compound & space group & case & functional & remark & result \\
\hline
bare, unpassivated (110) In0.5Ga0.5As & - & O atom (bonded to O, and to As of the surface) of intact adsorbed O3, at a coverage of 0.69/nm² & PBEsol ΔSCF on r2SCAN+rVV10 geometries & not checked against measurements; the alloy is an ordered stand-in; at best metastable, as a reacted form is lower; less sure, as electrons probably drifted into a level that the hole pulls down & core-level O 1s binding-energy shift (relative to O bonded to O in gaseous O3) -5.12 eV \\
a-SiO2 with 4.1 surface OH sites per nm² & - & band of the O-H stretch of hydrogen-bonded OH bonded to Ru and Si (one mode per cell) at the reacting site before the step O-H* + O-Ru(C5H5)* → (O)2Ru* + CpH (earlier: RuCp2 binds at O-H and loses Cp as CpH), 1.5 nm² supercell & r2SCAN+rVV10 & one small patch, and a learned potential made the glass & mean length of the stretching bonds 0.985 Å; Cartesian force constant between the bond's two atoms (along the bond) 38.5 eV/Å²; hydrogen-bond length from H to O 1.79 Å \\
bare monoclinic-phase HfO2 (-111) substrate & - & surface O atom (bonded to H and 2 Hf; 0.1 Å above the adsorbate-free surface's top heavy atom) beside reacted SiMe3(OH) (split into C3H9OSi (on Hf) and H (on O)), at a coverage of 0.76/nm² & r2SCAN on r2SCAN+rVV10 geometries & other products may be lower & Bader charge of O (ground state) -1.28 e; Bader charge of O (with the core hole, counting its charge) -0.83 e \\
amorphous In2O3 & - & H atom (neighbours In at 1.99 Å (which has 4 O), In at 2.02 Å (5 O), In at 2.17 Å (5 O); nearest O at 2.43 and 2.66 Å; H at 2.12 Å) at an O vacancy holding two H (charge 0; as two H on metals; the missing O was bonded to 4 In; nearest metals In at 2.0 Å, In at 2.2 Å, In at 2.3 Å, In at 2.4 Å and In at 3.3 Å) & LAK on r2SCAN geometries & such values missed their lab check, which had only other elements; a learned potential made the glass & quadrupole coupling C_Q of ²H -0.021 MHz; field-gradient asymmetry η 0.86 \\
α-quartz GeO2 & P3121 & interstitial Br, in the lowest form on its migration path & r2SCAN & not checked against measurements & relaxation volume (charge +1, Fermi level at the valence band top) 27.3 Å³; relaxation volume (charge +1, Fermi level at the conduction band bottom) 33.9 Å³ \\
hydroxylated monoclinic ZrO2(-111), with 4.5 bridging OH per nm² & - & O atom (bonded to C, and to Zr of the surface) of intact adsorbed butanal, coverage 0.75 per nm² & HSE06 ΔSCF on r2SCAN+rVV10 geometries & not checked against measurements; a bond of the surface opens & core-level O 1s binding-energy shift (relative to O bonded to C in gaseous butanal) -2.85 eV \\
rutile tin dioxide & - & Fe-for-Sn substitution (Fe_Sn), μ_tot(q = 0) = 4 μB, μ_tot(q = -1) = 5 μB & HSE06 + one-dimensional multiphonon theory & from an extrapolated curve; other routes probably dominate; such values missed their lab check badly, and real capture can be far faster & direct multiphonon capture cross-section at 300 K (hole capture at charge -1) 2.6e-17 cm²; direct multiphonon capture cross-section at 150 K (hole capture at charge -1) 5.4e-17 cm²; direct multiphonon capture cross-section at 450 K (hole capture at charge -1) 1.6e-17 cm²; direct multiphonon capture coefficient at 300 K (hole capture at charge -1) 2.6e-10 cm³/s; activation energy of the capture cross-section near 300 K (hole capture at charge -1) -0.03 eV \\
pyridine adsorbed on fluorinated α-Al2O3(0001), with 5.1 terminal F and 5.1 bridging F per nm² & - & coverage 0.73 × 10¹⁴ cm⁻², molecular state & r2SCAN+rVV10 & not checked against measurements; a bond of the surface opens & adsorption energy (negative if bound) -1.94 eV \\
amorphous indium gallium zinc oxide with an atomic ratio of In:Ga:Zn = 1:1:4 & - & O atom (bonded to 2 In and 2 Zn; 3.10 Å from the defect) at an O vacancy (charge 0; the missing O was bonded to 1 Ga and 2 Zn; nearest metals Ga at 1.5 Å, Zn at 1.7 Å, Zn at 2.2 Å, Zn at 3.1 Å and Zn at 3.2 Å) & r2SCAN & such values missed their lab check; a learned potential made the glass & quadrupole coupling C_Q of ¹⁷O 1.83 MHz; field-gradient asymmetry η 0.52 \\
gas-phase dissociative electron attachment e⁻ + SiPhF3 → SiF3⁻ + Ph & - & - & CCSD(T)//ωB97X-D3(BJ) & not checked against measurements & thermochemical threshold energy at 0 K 2.36 eV \\
a-InZnO (In:Zn = 1:1) & - & O atom (of a hydroxyl; neighbours Zn at 2.07 Å (which has 4 O), Zn at 2.07 Å (4 O), Zn at 2.07 Å (4 O); H at 0.987 Å; 0.99 Å from the defect) at interstitial H (charge +1; as a hydroxyl; nearest metals Zn at 2.3 Å, Zn at 2.3 Å, Zn at 2.6 Å, Zn at 2.9 Å and In at 3.0 Å), 1 eV line broadening, absolute energy scale set by the measured peak of ZnO & r2SCAN with a full core hole & not checked against measurements; a learned potential made the glass & peak cross-section of the O K-edge absorption (1st of 2 peaks) 1.60 Mb; peak cross-section of the O K-edge absorption (2nd of 2 peaks) 0.46 Mb \\
titanium at the coincidence-lattice interface of rhodium (111) with the (0001) face of β-phase Si3N4 & - & solute coverage 1 atom per 1.56 nm², 25:3 coincidence cell, 30° rotation, Si3N4 strained 2% and 2% & r2SCAN & this method missed its lab check; an idealized interface, with no sites tried inside the Si3N4; the host has moments that may be an artifact; the fracture surfaces are metastable; includes a transfer of charge that parted faces wouldn't have & Rice-Wang change in the work of separation per solute atom (negative if embrittling) (solute on the Si3N4 fracture surface) 1.79 eV; change in the work of separation per area (solute on the Si3N4 fracture surface) 0.18 J/m² \\
Ga vacancy near the HfO2/GaN(0001) interface & - & d = 4.2 Å from interface 2 into GaN, (000-1) N-face of GaN abutting HfO2, NN: 4 N & HISS & one site in one model; the defect moves or rebonds away from this site; the same calculation in HSE06 missed its lab check & effective correlation energy U (charge +1) -1.27 eV; effective correlation energy U (charge 0) 0.72 eV \\
amorphous indium gallium zinc oxide with an atomic ratio of In:Ga:Zn = 1:4:1 & - & O atom (bonded to 3 Ga and 1 Zn; 3.29 Å from the defect) at interstitial H (charge +1; as a hydroxyl; nearest metals Zn at 2.5 Å, Ga at 2.6 Å, In at 2.6 Å, Ga at 2.8 Å and Ga at 2.8 Å) & r2SCAN & not checked against measurements; a learned potential made the glass; includes a lasting rearrangement of the glass; without the cell's charged background, about 0.2 eV higher per unit of positive charge; with the core hole its sign may differ & initial-state O 1s binding-energy shift (relative to its element's mean in the defect-free film) -0.06 eV; initial-state O 1s binding-energy shift (relative to the same atom without the defect) -0.45 eV \\
reaction Cu(iPr-amd)* → Cu* + iPr-amd* on Al-terminated θ-CuAl2(001) precovered with 16.4 H per nm² & - & 1.83 nm² cell, iPr-amd: N,N'-diisopropylacetamidinate & harmonic transition-state theory on rev-vdW-DF2 & this method missed its lab check on clean surfaces' barriers; the surface itself rearranges; the layer rearranges into a higher form than its reference, and a lower one may exist; may include a further rebuilding of the surface; the barrier may be far too high, as the top wasn't joined to the reactant; no saddle, as the path falls straight to the products; may be too fast, as any rise to the separated fragments isn't counted & log10 of the forward rate constant in s⁻¹ (200 °C) -4.0; log10 of the forward rate constant in s⁻¹ (300 °C) -1.2; log10 of the forward rate constant in s⁻¹ (400 °C) 0.7 \\
rutile TiO2 & P42/mnm & Ir on Ti's site, net spin 1 μB at charge 0 and 0 μB at charge -1 & HSE06 & depends on the cell's size; such energies were too low in their lab check & vertical emission energy if radiative (electron capture at charge 0) 0.87 eV; vertical photoionization energy (electron release from charge -1) 2.21 eV \\
reaction Ir(MeCp)(chd)* → Ir(chd)* + (MeCp)* on Ir(211) precovered with 7.7 NH per nm² & - & 1.82 nm² cell, chd: 1,3-cyclohexadiene & RPBE//rev-vdW-DF2 & an adsorbate's ring lies on the surface, and has nearly left its metal; the barrier may be far too high, as the path may not begin at the reactant's lowest pose; the reactant is unbound in this method, so this means little & activation barrier from the adsorbed reactant 1.18 eV \\
gaseous pyridine & - & - & binary-encounter-Bethe (BEB) theory on G0W0 levels//ωB97X-D3(BJ) & not checked against measurements & total electron-impact ionization cross section at 70 eV 13.2 Å²; total electron-impact ionization cross section at 100 eV 12.9 Å²; total electron-impact ionization cross section at 200 eV 10.3 Å²; total electron-impact ionization cross section at 500 eV 6.07 Å²; total electron-impact ionization cross section at 1000 eV 3.68 Å² \\
CN/SiCl-covered δ-Ni2Si(100) (b < a < c, Ni-terminated, 8.6 SiCl/nm²) & - & 1.05 nm² surface supercell & rev-vdW-DF2 & the layer has a lower arrangement that the search missed & net Bader charge on the adsorbate -0.61 e; work function change on adsorption 0.31 eV; highest harmonic wavenumber of the adsorbate 1936 cm-1 \\
a-GaZnO (Ga:Zn = 1:5) & - & O atom (bonded to 4 Zn; 3.69 Å from the defect) at an O vacancy holding two H (charge +2; as one H on metal and a hydroxyl; the missing O was bonded to 1 Ga and 3 Zn; nearest metals Ga at 1.8 Å, Zn at 1.9 Å, Zn at 2.5 Å, Ga at 3.2 Å and Zn at 3.2 Å) & LAK on r2SCAN geometries & such values missed their lab check; a learned potential made the glass & quadrupole coupling C_Q of ¹⁷O 2.27 MHz \\
aluminum nitride & - & Si–vacancy defect pair (Si_Al–V_Al), spin-polarized, total moment 2 μB at charge state +2 and 3 μB at charge state +1, not the lowest-energy structure but a metastable one at charge state +2 & DD-r2SCAN & may be a broken-symmetry spin state; the spin is unsure; the pair isn't bound at some charges & transition level above valence band (+2/+1) 0.77 eV; transition level below conduction band (+2/+1) 5.87 eV \\
zinc-blende aluminum phosphide & - & La-for-Al substitution (La_Al), electrically neutral, 1x10^20 defects/cc & PBEsol (partly with r2SCAN force constants) + T-matrix and Boltzmann transport & the same calculation in r2SCAN missed its lab check; from a small supercell, whose images affect the defect strongly & reduction of the lattice thermal conductivity at 300 K 62 %; added thermal resistivity at 300 K 20 m K/kW \\
reaction NiCp(NO)(g) + 1/2 Si2H6(g) → NiSi(s) + 4/5 CpH(g) + CO(g) + 1/10 H2(g) + NH3(g) & - & - & r2SCAN+rVV10//rev-vdW-DF2 & this method missed its lab check, putting depositions too far uphill & electronic reaction energy -3.12 eV; reaction free energy with each gas at 1 bar (200 °C) -3.93 eV; reaction free energy with each gas at 1 bar (300 °C) -4.12 eV; reaction free energy with each gas at 1 bar (400 °C) -4.31 eV \\
amorphous indium gallium zinc oxide with an atomic ratio of In:Ga:Zn = 1:2:1 & - & O atom (bonded to 2 Ga; 3.14 Å from the defect) at an O vacancy (charge 0; the missing O was bonded to 1 In and 2 Zn; nearest metals Zn at 1.6 Å, In at 1.6 Å, Zn at 1.9 Å, Ga at 3.4 Å and Ga at 3.6 Å) & r2SCAN & not checked against measurements; a learned potential made the glass; with the core hole its sign may differ & initial-state O 1s binding-energy shift (relative to its element's mean in the defect-free film) 0.12 eV; initial-state O 1s binding-energy shift (relative to the same atom without the defect) -0.10 eV \\